CaTi2O4-type Fe3O4, Os-on-Fe substitution (Os(Fe)) (site 1 of 2), site fraction 1/18
functional: DFT-HSE06
remark: not the ground state; doubtful
total spin magnetic moment of the cell: 76 Bohr magnetons
highest spin magnetic moment among all atomic sites: 4.129 Bohr magnetons

Li2CoGeS4 (Pc, No. 7), P-on-S substitution (P(S)) (site 1 of 4), site fraction 1/16
functional: DFT-PBEsol
remark: doubtful: the cell isn't fully relaxed
total spin magnetic moment of the cell: 11.06 Bohr magnetons
highest spin magnetic moment among all atomic sites: 2.098 Bohr magnetons

zircon-type LaVO4, H-on-O substitution (H(O)), 12.5% H substitution
functional: vdW-DF-C09
total spin magnetic moment of the cell: 1 Bohr magnetons
highest spin magnetic moment among all atomic sites: 0.847 Bohr magnetons

orthorhombic FeSi2, Rh-on-Fe substitution (Rh(Fe)) (site 2 of 2), site fraction 1/8
functional: BLYP
total spin magnetic moment of the cell: 0.999 Bohr magnetons
highest spin magnetic moment among all atomic sites: 0.304 Bohr magnetons

cotunnite HfO2 (Pnma, No. 62), Gd-on-Hf substitution (Gd(Hf)), 12.5% Gd substitution
functional: TM
remark: doubtful
total spin magnetic moment of the cell: 6.361 Bohr magnetons
highest spin magnetic moment among all atomic sites: 6.714 Bohr magnetons

chalcopyrite CdSnP2, Sc-on-Cd substitution (Sc(Cd)), site fraction 1/8
functional: r2SCAN+D3(BJ)-ATM
remark: doubtful
total spin magnetic moment of the cell: 0.407 Bohr magnetons
highest spin magnetic moment among all atomic sites: 0.126 Bohr magnetons

K2RuF2Cl4 (C2/m, No. 12), neutral Ru vacancy (V(Ru)), simulation box of 36 atoms
functional: DFT-PBEsol
total spin magnetic moment of the cell: 6 Bohr magnetons
highest spin magnetic moment among all atomic sites: 1.445 Bohr magnetons

rutile NiF2 (P42/mnm), O substituting for F, 1 in 16
functional: DFT-r2SCAN
total spin magnetic moment of the cell: 1 Bohr magnetons
highest spin magnetic moment among all atomic sites: 1.809 Bohr magnetons